Calculated properties

When In substituting for Ge (site 7 of 9) in Sn2Ge9Si in P3m1 (1 in 36) is calculated with r²SCAN (remark: doubtful: the moment doesn't fit the electron count, so bands are partly filled on this k-mesh), the calculated HOMO-LUMO energy gap ΔEHL is 0.000 eV.
We ran AM05 on neutral S on the Pd site in orthorhombic PdGeS in Pca21 (24-atom cell) and found that its calculated HOMO-LUMO energy gap ΔEHL is 0.072 eV.
We ran HSE on neutral P on the Ga site (next to 4 Sb) in orthorhombic In2Ga2PSb3 in Amm2 (32-atom cell) and found that its calculated HOMO-LUMO energy gap ΔEHL is 0.000 eV.
When Hg3Zn3S4Se2 in Pmm2 is calculated with vdW-DF3-opt1, the calculated HOMO-LUMO energy gap ΔEHL is 0.017 eV.